Computed values

Compound  Space group  System  Functional  Result
RaIrGa4  Pmma  -  DFT (PBEsol)  V/N 21.5 Å³/atom
V2Mo2O11  #59  -  hybrid DFT (HSE06)  calculated E_gap 1.81 eV
Pd2Al5  #139  -  DFT (PBEsol)  modulus of elasticity in shear 40 GPa; Young's modulus E 108 GPa
CuB2C8N8  #12  -  r2SCAN+rVV10  B_0 22 GPa
LiNi5Sn3  #182  (10-10) surface  RPBE  E_ad of O using RPBE 0.49 eV; ΔE_ads(CO) at the RPBE level -1.24 eV; RPBE adsorption energy of O relative to that of CO 1.72 eV
BaAgAl4Si2  R-3m  -  DFT (r2SCAN)  modulus of elasticity in shear 39 GPa; Young's modulus E 97 GPa
SrLa3Al2Ir2O12  #148  (01-12) surface  DFT (r2SCAN)  surface energy per unit area 1.55 J m⁻²
Ba3Lu2WO9  #164  -  DFT (r2SCAN)  B_0 138 GPa